Simulation summary

tetragonal CaCuF₆Pd [P4₂nm, No. 102] | r²SCAN+U | formation energy -2.47 eV/atom
Co8RuSe8 [Fm-3m] | DFT (r2SCAN) | formation energy -0.23 eV/atom
rhombohedral CeCr₄Se₈ [R3̄m, No. 166] | DFT (r2SCAN) | formation energy -1.04 eV/atom
NaTlZn2Br6 [C2/c] | r²SCAN+rVV10 | formation energy -1.12 eV/atom